trigonal BiSbTe2 [P3m1], Se_{Sb} (site 1 of 3), 1 in every 9 substituted
functional: r2SCAN+D3(BJ)
remark: doubtful: it includes the strain energy of another functional's geometry
substitution energy: 0.04 eV

orthorhombic MnSiN2 [Pna2_1], Sb_{Si}, 1 in every 8 substituted
functional: LDA
remark: doubtful: it includes the strain energy of another functional's geometry
substitution energy: 6.42 eV

monoclinic Ga5AlP5As [Pm], Zn_{Ga} (site 1 of 5), 1 in every 10 substituted
functional: LDA
substitution energy: 0.85 eV

delta-MoN [P6_3mc], In_{Mo} (site 1 of 2), 1 in every 16 substituted
functional: r2SCAN
remark: doubtful: the cells may differ in a second way, such as a distortion that only some of them made, so their differences needn't come from the stated change
substitution energy: 3.47 eV

triclinic SiO2 [P1], P_{O} (site 1 of 8), 1 in every 16 substituted
functional: SevenNet-0 (machine-learned potential)
substitution energy: 5.37 eV

orthorhombic ordered Zr0.25Ti0.75N [Cmmm], Bi_{Zr}, 1 in every 4 substituted
functional: PET-OMat-S (machine-learned potential)
substitution energy: 8.06 eV

cubic barium boride (BaB6) [Pm-3m], Cs_{Ba}, 1 in every 4 substituted
functional: PBE+D3(BJ)
remark: doubtful: it includes the strain energy of another functional's geometry
substitution energy: 3.98 eV

trigonal ordered Cs0.5Li1.5S [P-3m1], P_{S}, 1 in every 12 substituted
functional: PBE
substitution energy: 3.34 eV